Simulation summary

rearranged form of amorphous Al2O3 with OH, recoil ejection of H from the surface, kick along the outward normal to the H atom, which has 1 H-O bond to the surface and is outermost, 1.11 nm² cell at 0 K, one trajectory after a recoil of 6.896 eV by r2SCAN molecular dynamics (remark: a learned potential made the glass) -> magnetic moment within the H's atomic spheres (at 1.53 fs) 0.00 μB, magnetic moment within the H's atomic spheres (at 3.38 fs) 0.00 μB, magnetic moment within the H's atomic spheres (at 6.3 fs) 0.27 μB, magnetic moment within the H's atomic spheres (at 11.68 fs) 0.36 μB, magnetic moment within the H's atomic spheres (at 19.29 fs) 0.38 μB